DFT results

Crystal	Space group	Theory	Energy of formation [eV per atom]
Pd2B	I4/mcm	r2SCAN	-0.09